Computed values

At the r²SCAN with HSE06 band edges level, Ta replacing Mo in AgMoO₂(PO₄) (No. 14) (Wyck. 4e, frac. coords [0.38, 0.6, 0.13]) shows a ZPL energy for electron capture by the 0 charge state of 2.06 eV, a dFC (electron capture, initial charge state 0) of 0.82 eV, an average phonon energy for electron capture in charge state 0 of 62 meV, a classical activation energy for non-radiative electron capture by a centre of charge 0 of 0.47 eV, a luminescence band maximum for radiative capture of an electron by the defect with charge 0 of 1.24 eV and a PL band width W(300 K) for electron capture by the 0 state of 0.58 eV.
According to r²SCAN with HSE06 band edges, Ni replacing Ga in AgCd₂GaS₄ (No. 121) (remark: further charges may be stable) has a PL band width W(300 K) for hole capture by the -1 state of 0.28 eV.